DFT results

r2SCAN + SOC predicts that Na2MgHfSe4 (space group P2/m, no. 10) has a valence-band spin splitting of 0.00 meV, a k-linear spin-splitting coefficient of the valence band of 0.00 eV Å, a SOC-induced conduction-band spin splitting of 0.00 meV and a spin-splitting coefficient α for conduction electrons of 0.00 eV Å. r2SCAN predicts that NaEuB12 (space group Fm-3m, no. 225) has a formation enthalpy of -0.34 eV atom⁻¹. r2SCAN+U shifted to the HSE06 gap gives Sr2CoO4 (space group Cmce, no. 64) a theoretical E_onset − E_g of 0.20 eV, an energy at which direct absorption first reaches 10 per micrometre of 2.11 eV, a direct-transition absorption coefficient α(589 nm) of 8.8 per μm and a maximum theoretical PV efficiency for a 0.5-micrometer-thick absorber (direct absorption only) of 20.9 %. r2SCAN gives RbMnRuAs2 (space group I-4m2, no. 119) an interband contribution to ε_2 at 3 eV of 7.7 and an interband contribution to ε_2 at 5 eV of 6.1. r2SCAN predicts that MgGa6 (space group P4/nbm, no. 125) has a Ga 4s partial density of states at the Fermi level per eV per Ga atom of 0.061 and a Ga 4p partial density of states at the Fermi level per eV per Ga atom of 0.28. r2SCAN predicts that GdLuCu2O2Te2 (space group P4mm, no. 99) has a ⟨V_Bader⟩(Gd) of 15.8 Å³, a ⟨V_Bader⟩(Lu) of 13.6 Å³, a ⟨V_Bader⟩(Cu) of 14.0 Å³, a ⟨V_Bader⟩(O) of 12.8 Å³ and a ⟨V_Bader⟩(Te) of 32.4 Å³. r2SCAN+rVV10 gives AuSe6Cl2 (space group P-1, no. 2) a net magnetic moment μ of 0.00 Bohr magnetons per atom. r2SCAN+rVV10 predicts that C15H14N4O (space group P2_1, no. 4) has an average volume per atom of 9.6 Å³ per atom.